r2SCAN gives BaCuF$_{4}$(110) surface [Cmc2$_{1}$] (F termination above Ba) a displacement of surface fluorine atoms away from the middle of the slab of -0.49 Å.